Relaxed structures from a DFT study of Nb on B's site in Al7BN8 (Cm)

They can include metastable forms and reference structures, such as a clean host or a free molecule. Learned potentials proposed many of the starting structures, and made any amorphous part.

A periodic cell (Al42B5N48Nb, charge +2), relaxed in r2SCAN with forces of up to 0.41 eV/Å left:
96
Lattice="9.7657 0 0.0055 4.8829 -9.1373 0.0027 -0.0177 0 -10.5579" pbc="T T T"
Al 5.001 -6.079 -10.549
N 12.902 -6.098 -10.539
Al 9.884 -3.06 -10.545
N 8.019 -3.042 -10.541
N 3.118 -0.001 -10.509
Al 5.004 -0.001 -10.548
Al 7.357 -7.578 -9.753
Al 2.474 -1.562 -9.755
N 10.386 -7.585 -9.672
Al 12.254 -7.59 -9.688
Al 2.485 -4.626 -9.654
Al 7.368 -4.515 -9.651
N 5.502 -1.553 -9.674
Al 7.37 -1.55 -9.691
N 5.486 -7.634 -9.63
N 10.372 -4.595 -9.624
N 5.489 -4.544 -9.627
N 10.369 -1.504 -9.626
Al 4.851 -7.55 -7.892
N 8.005 -7.501 -7.931
Al 9.949 -7.541 -7.902
Al 4.943 -4.593 -7.861
Al 9.827 -4.545 -7.858
N 3.123 -1.639 -7.933
Al 5.067 -1.597 -7.904
Al 9.734 -1.588 -7.888
N 12.726 -7.502 -7.805
N 3.034 -4.756 -7.802
N 7.918 -4.384 -7.799
N 7.841 -1.638 -7.808
N 5.538 -6.109 -6.998
N 10.592 -6.058 -6.993
B 12.213 -6.086 -6.987
Al 7.369 -5.965 -6.973
Al 2.485 -3.174 -6.977
N 5.709 -3.079 -6.997
B 7.33 -3.054 -6.989
N 10.42 -3.029 -6.994
N 0.651 0 -7.017
Nb 2.606 0 -7.02
N 5.4 0 -6.991
Al 7.327 -0.001 -6.977
N 12.752 -6.096 -5.401
N 7.869 -3.044 -5.404
Al 4.879 -6.094 -5.272
N 8.007 -6.102 -5.256
N 3.125 -3.037 -5.26
Al 9.761 -3.044 -5.269
Al 9.892 -6.08 -5.243
Al 5.009 -3.059 -5.246
Al 0.034 0 -5.188
Al 4.984 -0.001 -5.17
N 7.945 -0.001 -5.247
N 3.056 -0.001 -5.134
Al 2.499 -4.552 -4.363
N 5.501 -4.605 -4.361
Al 7.381 -4.588 -4.359
N 10.384 -4.534 -4.358
N 5.494 -7.598 -4.35
N 10.393 -7.608 -4.331
Al 12.263 -7.623 -4.34
Al 2.482 -1.624 -4.253
N 5.511 -1.531 -4.334
Al 7.381 -1.517 -4.342
N 10.376 -1.54 -4.347
Al 7.365 -7.516 -4.249
Al 4.952 -7.623 -2.558
Al 9.854 -7.59 -2.552
Al 4.964 -4.563 -2.582
Al 9.847 -4.575 -2.579
Al 4.97 -1.549 -2.555
Al 9.836 -1.515 -2.555
N 12.81 -7.744 -2.513
N 7.936 -7.469 -2.466
N 7.931 -4.692 -2.532
N 3.049 -4.449 -2.535
N 3.052 -1.673 -2.47
N 7.929 -1.397 -2.515
N 5.719 -6.09 -1.738
B 7.352 -6.064 -1.714
N 10.443 -6.077 -1.714
Al 12.279 -6.088 -1.705
B 2.469 -3.078 -1.717
N 5.56 -3.061 -1.716
Al 7.396 -3.053 -1.707
N 10.601 -3.048 -1.735
N 0.675 0 -1.712
Al 2.512 -0.002 -1.697
N 5.711 0 -1.742
B 7.346 -0.002 -1.726
N 7.875 -6.048 -0.147
N 2.992 -3.093 -0.149
N 7.881 -0.002 -0.132
Al 9.776 -6.074 -0.011
Al 4.892 -3.065 -0.014
Al 0.005 -0.001 -0.004

A periodic cell (Al42B5N48Nb, atomic moments summing to 1.5 μB), relaxed in r2SCAN with forces of up to 0.15 eV/Å left:
96
Lattice="9.7657 0 0.0055 4.8829 -9.1373 0.0027 -0.0177 0 -10.5579" pbc="T T T"
Al 0.001 -0.001 -10.556
Al 4.996 -6.078 -10.542
N 12.898 -6.092 -10.541
Al 9.879 -3.06 -10.538
N 8.015 -3.048 -10.543
N 3.113 -0.001 -10.502
Al 5.003 0 -10.541
Al 7.354 -7.562 -9.73
N 10.412 -7.588 -9.687
Al 12.27 -7.591 -9.676
Al 2.472 -1.578 -9.732
N 5.528 -1.55 -9.69
Al 7.386 -1.549 -9.679
N 5.476 -7.627 -9.636
Al 2.483 -4.622 -9.644
N 10.367 -4.599 -9.623
N 5.484 -4.539 -9.626
Al 7.366 -4.519 -9.641
N 10.36 -1.511 -9.632
N 8.055 -7.344 -8.023
N 3.173 -1.796 -8.026
Al 4.883 -7.597 -7.86
Al 9.916 -7.523 -7.917
Al 4.932 -4.592 -7.855
Al 9.815 -4.548 -7.852
Al 5.033 -1.614 -7.92
Al 9.765 -1.542 -7.857
N 12.727 -7.502 -7.806
N 3.025 -4.779 -7.795
N 7.909 -4.361 -7.792
N 7.841 -1.638 -7.808
N 5.532 -6.099 -6.998
N 10.603 -6.058 -6.993
B 12.215 -6.094 -6.997
Al 7.368 -5.975 -6.997
Al 2.485 -3.164 -6.999
N 5.719 -3.08 -6.996
B 7.331 -3.046 -6.999
N 10.414 -3.04 -6.996
N 0.565 -0.001 -7.013
Nb 2.779 0 -7.034
N 5.383 0 -6.995
Al 7.322 -0.001 -6.972
N 12.758 -6.095 -5.393
N 7.875 -3.044 -5.396
Al 4.882 -6.098 -5.277
N 7.999 -6.104 -5.258
Al 9.885 -6.09 -5.252
N 3.117 -3.035 -5.261
Al 5.003 -3.049 -5.254
Al 9.765 -3.04 -5.274
Al 0.061 -0.001 -5.24
Al 4.939 -0.001 -5.153
N 7.942 -0.001 -5.235
N 3.08 0 -4.961
Al 2.496 -4.551 -4.374
N 5.498 -4.598 -4.365
Al 7.378 -4.589 -4.371
N 10.381 -4.54 -4.362
N 5.474 -7.592 -4.338
N 10.407 -7.6 -4.326
Al 12.269 -7.626 -4.342
Al 7.355 -7.54 -4.251
Al 2.472 -1.599 -4.256
N 5.525 -1.538 -4.329
Al 7.387 -1.513 -4.345
N 10.358 -1.546 -4.335
Al 4.949 -7.624 -2.558
Al 9.845 -7.586 -2.559
Al 4.959 -4.566 -2.588
Al 9.841 -4.573 -2.585
Al 4.962 -1.552 -2.561
Al 9.833 -1.514 -2.555
N 12.806 -7.746 -2.503
N 7.927 -7.449 -2.453
N 7.927 -4.68 -2.54
N 3.045 -4.46 -2.543
N 3.043 -1.692 -2.457
N 7.925 -1.395 -2.506
N 5.708 -6.085 -1.736
B 7.355 -6.069 -1.711
N 10.436 -6.073 -1.713
Al 12.273 -6.09 -1.704
B 2.472 -3.072 -1.713
N 5.553 -3.065 -1.715
Al 7.389 -3.051 -1.706
N 10.591 -3.053 -1.732
N 0.677 0 -1.714
Al 2.515 -0.002 -1.693
N 5.702 0 -1.744
B 7.347 -0.002 -1.72
N 7.869 -6.038 -0.167
N 2.985 -3.103 -0.169
N 7.894 -0.002 -0.134
Al 9.769 -6.083 -0.005
Al 4.886 -3.056 -0.008

A periodic cell (Al42B5N48Nb, charge -2, atomic moments summing to 1.5 μB), relaxed in r2SCAN with forces of up to 0.30 eV/Å left:
96
Lattice="9.7657 0 0.0055 4.8829 -9.1373 0.0027 -0.0177 0 -10.5579" pbc="T T T"
N 12.891 -6.155 -10.509
Al 4.987 -6.09 -10.525
Al 9.771 -6.105 -10.547
Al 9.87 -3.061 -10.522
Al 4.888 -3.046 -10.549
N 8.007 -2.996 -10.511
N 3.134 -0.007 -10.502
Al 5.04 -0.006 -10.55
Al 9.687 -0.007 -10.482
Al 7.373 -7.567 -9.719
N 10.44 -7.601 -9.683
Al 2.492 -1.585 -9.721
N 5.556 -1.548 -9.687
Al 12.338 -7.762 -9.583
N 5.511 -7.616 -9.641
Al 2.486 -4.66 -9.629
N 10.365 -4.607 -9.617
N 5.482 -4.544 -9.619
Al 7.369 -4.494 -9.625
N 10.395 -1.536 -9.638
Al 7.454 -1.389 -9.585
N 8.082 -7.371 -8.015
N 3.205 -1.782 -8.016
Al 4.803 -7.658 -7.889
Al 9.963 -7.522 -7.909
Al 5.086 -1.631 -7.911
Al 9.685 -1.491 -7.887
N 3.011 -4.72 -7.781
Al 4.913 -4.62 -7.845
Al 9.797 -4.532 -7.843
N 7.898 -4.433 -7.777
N 12.68 -7.309 -7.683
N 7.794 -1.843 -7.686
Al 7.406 -0.008 -7.168
N 5.511 -6.143 -7.002
Al 7.35 -6.025 -6.993
N 10.569 -6.015 -6.968
B 12.204 -6.027 -6.962
Al 2.466 -3.127 -6.998
N 5.688 -3.138 -6.97
B 7.321 -3.126 -6.962
N 10.393 -3.008 -7.001
N 0.6 -0.005 -6.985
Nb 2.798 -0.004 -7.024
N 5.4 -0.007 -7.01
N 12.75 -6.048 -5.352
N 7.867 -3.102 -5.355
Al 4.868 -6.109 -5.276
Al 9.75 -3.04 -5.274
N 7.929 -0.007 -5.311
N 7.973 -6.119 -5.238
Al 9.86 -6.08 -5.245
Al 4.978 -3.071 -5.248
N 3.091 -3.031 -5.243
Al 0.043 -0.007 -5.243
Al 4.953 -0.007 -5.18
N 3.09 -0.008 -4.937
Al 12.261 -7.626 -4.406
Al 7.38 -1.525 -4.408
N 5.469 -7.602 -4.329
N 10.397 -7.597 -4.346
N 5.481 -4.613 -4.341
Al 7.361 -4.606 -4.338
Al 2.479 -4.545 -4.341
N 10.364 -4.536 -4.34
N 5.515 -1.554 -4.348
N 10.353 -1.548 -4.327
Al 7.344 -7.56 -4.24
Al 2.461 -1.593 -4.242
N 12.794 -7.732 -2.584
Al 9.83 -7.595 -2.578
Al 4.946 -4.572 -2.566
Al 9.829 -4.578 -2.564
Al 4.948 -1.556 -2.579
N 7.914 -1.421 -2.585
Al 4.932 -7.639 -2.55
N 7.915 -4.684 -2.509
N 3.032 -4.466 -2.512
Al 9.817 -1.511 -2.547
N 7.913 -7.447 -2.442
N 3.03 -1.706 -2.446
N 5.668 -0.005 -1.792
B 7.344 -0.007 -1.813
N 5.697 -6.091 -1.724
B 7.353 -6.064 -1.689
N 10.431 -6.089 -1.713
Al 12.272 -6.132 -1.681
B 2.472 -3.091 -1.69
N 5.548 -3.061 -1.715
N 10.58 -3.059 -1.721
Al 7.388 -3.02 -1.683
N 0.663 -0.006 -1.682
Al 2.503 -0.009 -1.673
N 7.852 -0.007 -0.367
N 7.881 -6.031 -0.154
N 2.999 -3.123 -0.155

A periodic cell (Al42B5N48Nb, charge -4), relaxed in r2SCAN with forces of up to 0.28 eV/Å left:
96
Lattice="9.7657 0 0.0055 4.8829 -9.1373 0.0027 -0.0177 0 -10.5579" pbc="T T T"
N 7.957 -9.126 -10.492
N 7.972 -3.06 -10.525
Al 9.837 -3.048 -10.536
Al 4.965 -0.014 -10.504
N 5.462 -7.618 -9.652
N 10.405 -7.594 -9.69
Al 12.261 -7.595 -9.713
Al 7.335 -7.545 -9.723
Al 2.47 -4.615 -9.701
Al 2.445 -1.559 -9.688
N 5.509 -1.562 -9.661
N 10.347 -4.592 -9.646
N 5.472 -4.548 -9.625
Al 7.354 -4.542 -9.623
Al 7.361 -1.564 -9.621
N 10.334 -1.505 -9.637
N 8.03 -7.225 -8.085
N 3.147 -1.869 -8.04
Al 4.913 -7.594 -7.852
Al 9.85 -7.58 -7.894
N 12.772 -7.501 -7.88
N 3.01 -4.772 -7.871
Al 9.802 -4.573 -7.863
Al 4.968 -1.554 -7.868
Al 4.911 -4.575 -7.849
N 7.897 -4.346 -7.779
N 7.887 -1.655 -7.783
Al 9.8 -1.534 -7.837
B 12.217 -6.107 -7.079
N 5.446 -9.133 -7.011
Nb 7.857 -9.113 -7.001
N 10.447 -9.134 -7.008
Al 12.278 -9.107 -6.957
N 5.508 -6.074 -6.97
N 10.586 -6.075 -7.045
Al 7.341 -5.968 -6.983
Al 2.477 -3.19 -6.989
N 5.717 -3.059 -6.999
N 10.403 -3.066 -6.992
B 7.333 -3.022 -7.001
N 12.72 -6.103 -5.603
N 7.881 -3.031 -5.384
Al 9.896 -6.131 -5.281
Al 9.774 -3.066 -5.262
Al 4.981 -3.016 -5.262
Al 4.983 -9.136 -5.243
Al 9.776 -9.124 -5.218
N 12.869 -9.095 -5.194
Al 4.807 -6.089 -5.221
N 7.993 -6.097 -5.249
N 3.097 -3.09 -5.233
N 3.064 -0.014 -4.834
N 5.503 -4.561 -4.375
Al 7.37 -4.578 -4.365
N 10.384 -4.573 -4.367
N 5.49 -7.595 -4.346
N 10.429 -7.611 -4.328
Al 12.327 -7.509 -4.273
Al 2.546 -4.698 -4.299
N 10.347 -1.567 -4.326
N 5.521 -1.521 -4.326
Al 7.379 -1.474 -4.343
Al 7.353 -7.548 -4.238
Al 2.465 -1.622 -4.237
Al 9.871 -7.611 -2.568
Al 4.83 -7.547 -2.599
Al 4.836 -4.631 -2.621
Al 9.864 -4.572 -2.587
Al 4.924 -1.564 -2.566
Al 9.797 -1.492 -2.554
N 7.936 -4.684 -2.538
N 7.897 -1.469 -2.491
N 12.729 -7.964 -2.395
N 7.939 -7.423 -2.436
N 2.955 -4.242 -2.442
N 3.011 -1.637 -2.424
Al 12.34 -6.095 -1.907
N 5.521 -9.094 -1.728
Al 7.365 -9.097 -1.7
N 5.734 -6.078 -1.719
B 7.363 -6.065 -1.707
N 10.457 -6.082 -1.73
N 5.509 -3.101 -1.722
Al 7.349 -3.092 -1.702
B 2.456 -3.001 -1.683
N 10.531 -3.012 -1.713
B 7.319 -0.077 -1.682
N 5.652 -0.05 -1.704
N 7.88 -6.03 -0.175
N 12.896 -6.091 -0.065
N 2.96 -3.054 -0.139
N 7.875 -0.056 -0.088
Al 14.643 -9.131 0.003
Al 4.988 -6.077 -0.001
Al 9.785 -6.098 -0.021
Al 4.86 -3.05 0.002

A periodic cell (Al42B5N48Nb, charge -4, atomic moments summing to 1.2 μB), relaxed in r2SCAN with forces of up to 0.15 eV/Å left:
96
Lattice="9.7657 0 0.0055 4.8829 -9.1373 0.0027 -0.0177 0 -10.5579" pbc="T T T"
Al 9.713 -6.101 -10.551
Al -0.011 -0.014 -10.557
Al 9.864 -9.132 -10.528
Al 4.979 -6.104 -10.526
N 12.87 -6.077 -10.515
N 10.41 -7.589 -9.67
Al 7.36 -4.552 -9.691
Al 7.395 -1.554 -9.728
Al 2.468 -1.526 -9.698
N 5.54 -1.549 -9.706
Al 7.354 -7.685 -9.588
N 5.452 -7.645 -9.621
Al 12.263 -7.577 -9.621
Al 2.479 -4.588 -9.627
N 10.359 -4.605 -9.618
N 5.468 -4.548 -9.64
N 10.342 -1.532 -9.642
N 3.207 -1.983 -8.094
N 8.089 -7.205 -7.982
Al 9.878 -7.553 -7.896
Al 4.925 -4.588 -7.861
N 7.896 -4.35 -7.858
Al 5.016 -1.609 -7.922
N 7.857 -1.627 -7.878
Al 4.917 -7.626 -7.832
N 12.756 -7.498 -7.768
N 3.021 -4.813 -7.778
Al 9.795 -4.57 -7.843
Al 9.773 -1.551 -7.849
B 7.34 -3.041 -7.076
Nb 2.879 -0.116 -7.096
N 5.529 -6.09 -6.986
N 10.612 -6.078 -6.979
B 12.22 -6.121 -6.989
Al 7.371 -5.925 -6.956
Al 2.467 -3.201 -6.979
N 5.711 -3.085 -7.034
N 10.398 -3.065 -6.97
N 0.535 -0.026 -6.992
N 5.462 -0.001 -7
Al 7.358 -0.031 -6.955
N 7.844 -3.027 -5.603
N 12.768 -6.111 -5.369
Al 4.896 -6.081 -5.257
Al 5.017 -3.031 -5.275
Al 9.872 -6.099 -5.242
N 7.993 -6.023 -5.207
N 3.117 -3.051 -5.25
Al 9.698 -3.049 -5.219
Al 0.07 -0.008 -5.232
Al 4.895 -0.036 -5.183
N 7.95 -0.046 -5.194
N 7.953 -9.093 -4.869
Al 2.499 -4.56 -4.351
N 5.511 -4.576 -4.36
N 10.399 -4.567 -4.357
Al 12.258 -7.66 -4.329
N 5.464 -7.582 -4.328
N 10.397 -7.617 -4.329
Al 7.441 -4.431 -4.269
Al 2.478 -1.576 -4.27
Al 7.442 -1.642 -4.265
N 5.541 -1.544 -4.327
N 10.375 -1.54 -4.343
Al 7.354 -7.501 -4.242
Al 4.922 -7.648 -2.551
Al 9.807 -7.575 -2.56
Al 4.991 -4.576 -2.578
Al 9.727 -4.517 -2.603
Al 9.731 -1.588 -2.587
Al 4.985 -1.539 -2.564
N 12.784 -7.673 -2.488
N 3.066 -4.463 -2.532
N 3.055 -1.721 -2.471
N 7.899 -7.494 -2.436
N 7.847 -4.9 -2.41
N 7.862 -1.187 -2.398
Al 7.46 -3.054 -1.895
N 10.556 -9.094 -1.72
B 12.215 -9.069 -1.688
B 7.348 -6.155 -1.659
N 5.655 -6.134 -1.707
Al 12.24 -6.051 -1.688
N 10.4 -6.045 -1.712
B 2.483 -3.066 -1.711
N 5.577 -3.06 -1.725
N 10.618 -3.063 -1.718
N 0.645 -0.044 -1.729
Al 2.491 -0.04 -1.737
N 2.991 -3.089 -0.178
N 12.767 -9.088 -0.087
N 7.834 -6.134 -0.107
N 8.023 -3.067 -0.059
Al 9.887 -3.071 0.006
Al 4.893 -3.047 -0.022
N 3.138 -0.02 -0.024

A periodic cell (Al42B5N48Nb, charge -4, atomic moments summing to 2.5 μB), relaxed in r2SCAN with forces of up to 0.22 eV/Å left:
96
Lattice="9.7657 0 0.0055 4.8829 -9.1373 0.0027 -0.0177 0 -10.5579" pbc="T T T"
Al -0.005 -0.01 -10.556
Al 9.87 -9.13 -10.547
Al 4.977 -6.097 -10.525
Al 9.714 -6.096 -10.546
N 12.868 -6.071 -10.504
N 10.4 -7.593 -9.665
Al 7.357 -4.545 -9.688
Al 7.402 -1.552 -9.737
Al 2.478 -1.528 -9.693
N 5.552 -1.541 -9.726
Al 7.359 -7.673 -9.604
N 5.451 -7.637 -9.619
Al 12.252 -7.574 -9.629
Al 2.482 -4.574 -9.611
N 10.36 -4.604 -9.615
N 5.463 -4.541 -9.637
N 10.343 -1.53 -9.641
N 3.261 -2.033 -8.135
N 8.086 -7.23 -7.976
Al 5.037 -1.637 -7.952
Al 9.877 -7.543 -7.886
Al 4.906 -4.578 -7.855
N 7.893 -4.354 -7.856
N 7.844 -1.63 -7.882
Al 9.765 -1.553 -7.85
Al 4.871 -7.598 -7.842
N 12.715 -7.501 -7.77
N 3.005 -4.807 -7.755
Al 9.795 -4.564 -7.841
B 7.341 -3.048 -7.073
Nb 2.709 -0.137 -7.099
N 5.34 -9.136 -7.004
N 5.524 -6.086 -6.991
N 10.601 -6.076 -6.972
B 12.211 -6.109 -6.982
Al 7.372 -5.937 -6.959
Al 2.475 -3.137 -6.952
N 5.717 -3.089 -7.025
N 10.392 -3.064 -6.971
N 5.394 -0.029 -6.996
Al 7.339 -0.042 -6.955
N 7.848 -3.031 -5.602
N 12.774 -6.12 -5.367
Al 4.902 -6.087 -5.257
Al 5.041 -3.056 -5.259
Al 9.875 -6.088 -5.236
N 8 -6.024 -5.21
N 3.158 -3.093 -5.228
Al 9.703 -3.044 -5.219
Al 0.046 -0.007 -5.234
N 7.925 -0.048 -5.193
Al 4.933 -0.011 -5.146
N 8.015 -9.084 -4.85
N 5.532 -4.595 -4.351
N 10.406 -4.561 -4.353
N 10.376 -1.53 -4.351
Al 12.269 -7.653 -4.32
N 5.473 -7.592 -4.332
N 10.415 -7.596 -4.318
Al 2.507 -4.572 -4.344
Al 7.454 -4.436 -4.263
Al 7.45 -1.654 -4.258
Al 2.495 -1.572 -4.341
N 5.552 -1.549 -4.33
Al 7.369 -7.507 -4.249
Al 9.807 -7.569 -2.556
Al 4.994 -4.58 -2.576
Al 9.736 -4.517 -2.6
Al 9.745 -1.584 -2.591
Al 4.974 -1.545 -2.573
N 12.796 -7.674 -2.482
Al 4.936 -7.647 -2.549
N 3.07 -4.472 -2.526
N 3.047 -1.728 -2.493
N 7.901 -7.491 -2.433
N 7.857 -4.9 -2.405
N 7.873 -1.186 -2.397
Al 7.463 -3.053 -1.897
N 10.559 -9.095 -1.733
B 12.225 -9.069 -1.693
B 7.353 -6.154 -1.658
N 5.66 -6.131 -1.703
Al 12.245 -6.051 -1.681
N 10.404 -6.045 -1.704
B 2.485 -3.064 -1.721
N 5.578 -3.06 -1.729
N 10.617 -3.063 -1.72
N 0.653 -0.043 -1.726
Al 2.498 -0.049 -1.744
N 2.988 -3.085 -0.19
N 12.771 -9.083 -0.088
N 7.834 -6.127 -0.104
N 8.027 -3.066 -0.06
Al 9.891 -3.071 0.005
Al 4.888 -3.044 -0.028
N 3.143 -0.017 -0.023

A periodic cell (Al42B5N48Nb, charge -3, atomic moments summing to 0.8 μB), relaxed in r2SCAN with forces of up to 0.16 eV/Å left:
96
Lattice="9.7657 0 0.0055 4.8829 -9.1373 0.0027 -0.0177 0 -10.5579" pbc="T T T"
Al 4.864 -9.13 -10.554
N 7.98 -9.126 -10.506
N 7.98 -3.065 -10.524
Al 9.848 -3.047 -10.536
Al 4.975 -0.014 -10.536
Al 7.335 -7.577 -9.695
N 10.411 -7.596 -9.711
Al 12.271 -7.592 -9.733
Al 2.473 -4.607 -9.707
N 5.518 -1.558 -9.678
Al 2.445 -1.526 -9.657
N 5.455 -7.613 -9.64
N 10.35 -4.595 -9.645
N 5.475 -4.543 -9.624
Al 7.356 -4.546 -9.629
Al 7.373 -1.565 -9.639
N 10.328 -1.508 -9.625
N 8.073 -7.251 -8.046
N 3.194 -1.861 -8.001
Al 4.878 -7.604 -7.854
Al 9.905 -7.526 -7.938
N 12.726 -7.51 -7.877
N 3.015 -4.773 -7.873
Al 4.918 -4.598 -7.85
Al 9.811 -4.548 -7.864
Al 5.023 -1.607 -7.903
N 7.905 -4.348 -7.782
N 7.843 -1.645 -7.777
Al 9.768 -1.521 -7.841
Nb 7.725 -9.12 -7.095
B 12.215 -6.095 -7.072
N 5.424 -9.132 -6.995
N 10.302 -9.129 -6.997
Al 12.222 -9.106 -6.953
N 5.516 -6.098 -6.974
N 10.583 -6.055 -7.035
Al 7.353 -5.96 -6.976
Al 2.487 -3.203 -6.978
N 5.717 -3.079 -6.987
B 7.332 -3.034 -6.99
N 10.411 -3.042 -6.995
N 12.718 -6.101 -5.603
N 7.88 -3.035 -5.384
Al 9.908 -6.094 -5.264
Al 9.778 -3.052 -5.261
Al 4.941 -9.135 -5.232
Al 9.79 -9.127 -5.161
N 12.82 -9.096 -5.2
Al 4.809 -6.099 -5.222
N 8.006 -6.102 -5.249
N 3.107 -3.087 -5.23
Al 4.988 -3.052 -5.246
N 3.067 -0.015 -4.915
N 5.514 -4.582 -4.367
Al 7.381 -4.59 -4.354
N 10.394 -4.552 -4.36
N 5.489 -7.607 -4.348
N 10.415 -7.599 -4.333
Al 12.321 -7.5 -4.267
Al 2.555 -4.689 -4.286
N 10.348 -1.552 -4.329
N 5.512 -1.535 -4.331
Al 7.376 -1.485 -4.334
Al 7.355 -7.557 -4.246
Al 2.468 -1.615 -4.244
Al 4.842 -7.555 -2.592
Al 9.872 -7.603 -2.562
Al 4.847 -4.632 -2.612
Al 9.873 -4.563 -2.581
Al 4.927 -1.573 -2.56
N 7.945 -4.692 -2.53
N 7.904 -1.471 -2.494
Al 9.806 -1.491 -2.55
N 12.736 -7.959 -2.403
N 7.943 -7.432 -2.447
N 2.967 -4.237 -2.43
N 3.017 -1.629 -2.436
Al 12.344 -6.088 -1.902
N 5.526 -9.096 -1.719
Al 7.369 -9.097 -1.699
N 5.738 -6.082 -1.719
B 7.364 -6.074 -1.706
N 10.462 -6.077 -1.733
N 5.52 -3.102 -1.722
Al 7.359 -3.096 -1.701
B 2.462 -2.994 -1.68
N 10.542 -3.007 -1.71
N 5.663 -0.05 -1.723
B 7.329 -0.074 -1.696
N 7.877 -6.05 -0.16
N 12.903 -6.084 -0.063
N 2.959 -3.031 -0.122
N 7.876 -0.055 -0.095
Al 4.997 -6.076 -0.001
Al 9.782 -6.091 -0.033
Al 4.858 -3.055 -0.008

A periodic cell (Al42B5N48Nb, charge -3, atomic moments summing to 2 μB), relaxed in r2SCAN with forces of up to 0.15 eV/Å left:
96
Lattice="9.7657 0 0.0055 4.8829 -9.1373 0.0027 -0.0177 0 -10.5579" pbc="T T T"
N 7.986 -3.066 -10.522
Al 9.858 -3.044 -10.534
Al 4.984 -0.014 -10.549
Al 7.351 -7.616 -9.679
N 10.411 -7.598 -9.711
Al 12.269 -7.591 -9.739
Al 2.474 -4.601 -9.708
N 5.517 -1.555 -9.675
N 5.457 -7.616 -9.638
Al 7.358 -4.552 -9.631
N 10.349 -4.597 -9.643
N 5.474 -4.542 -9.623
Al 7.371 -1.566 -9.644
Al 2.465 -1.485 -9.635
N 10.33 -1.503 -9.621
N 8.082 -7.233 -8.039
N 3.2 -1.878 -7.986
Al 4.864 -7.592 -7.861
Al 9.904 -7.519 -7.939
N 12.715 -7.514 -7.879
N 3.014 -4.781 -7.872
Al 4.917 -4.598 -7.85
Al 9.809 -4.548 -7.864
Al 5.019 -1.614 -7.901
N 7.904 -4.341 -7.781
N 7.832 -1.64 -7.776
Al 9.754 -1.533 -7.846
Nb 7.599 -9.116 -7.099
B 12.214 -6.095 -7.074
N 5.384 -9.132 -6.995
N 10.263 -9.127 -6.993
Al 12.208 -9.105 -6.957
N 5.519 -6.099 -6.974
N 10.583 -6.053 -7.032
Al 7.357 -5.951 -6.973
Al 2.49 -3.213 -6.972
N 5.717 -3.081 -6.983
B 7.331 -3.035 -6.989
N 10.412 -3.041 -6.994
N 12.721 -6.105 -5.606
N 7.884 -3.033 -5.384
Al 9.911 -6.091 -5.262
Al 9.782 -3.053 -5.26
Al 4.918 -9.135 -5.223
N 12.802 -9.095 -5.201
Al 4.812 -6.099 -5.22
N 8.01 -6.096 -5.248
N 3.109 -3.099 -5.224
Al 4.987 -3.057 -5.243
Al 9.812 -9.128 -5.146
N 3.092 -0.017 -4.928
N 5.496 -7.612 -4.353
N 5.519 -4.583 -4.365
N 10.397 -4.551 -4.358
Al 7.368 -7.557 -4.255
N 10.42 -7.595 -4.33
Al 12.324 -7.49 -4.26
Al 2.56 -4.696 -4.277
Al 7.385 -4.588 -4.35
Al 2.479 -1.618 -4.253
N 5.517 -1.541 -4.329
Al 7.379 -1.492 -4.33
N 10.353 -1.547 -4.334
Al 4.85 -7.557 -2.593
Al 9.871 -7.601 -2.561
Al 4.852 -4.629 -2.609
Al 9.875 -4.563 -2.578
Al 4.926 -1.574 -2.559
Al 9.812 -1.493 -2.551
N 7.943 -7.427 -2.46
N 7.948 -4.689 -2.527
N 7.91 -1.471 -2.495
N 12.745 -7.958 -2.404
N 2.973 -4.24 -2.424
N 3.018 -1.634 -2.448
Al 12.345 -6.088 -1.898
N 5.53 -9.097 -1.725
Al 7.374 -9.097 -1.719
N 5.737 -6.084 -1.722
B 7.365 -6.077 -1.704
N 10.462 -6.079 -1.729
N 5.521 -3.1 -1.718
Al 7.361 -3.095 -1.697
B 2.463 -2.991 -1.675
N 10.544 -3.007 -1.711
N 5.675 -0.051 -1.732
B 7.335 -0.075 -1.699
N 7.872 -6.06 -0.16
N 12.907 -6.082 -0.062
N 2.954 -3.018 -0.119
N 7.88 -0.055 -0.097
Al 4.886 -9.131 0
N 8.02 -9.125 0
Al 5.005 -6.078 0
Al 9.775 -6.093 -0.03
Al 4.852 -3.051 -0.004
